{"formula": "H at the Σ3 (111)[1-10] symmetric tilt grain boundary in bcc Ta", "case": "one solute atom per 0.76 nm²", "xc": "DFT-PBEsol", "remark": "the same calculation in r2SCAN missed its lab check", "solute trapping energy at the most stable trap site relative to an interstitial site in bulk Ta, negative if trapped [eV]": -0.11}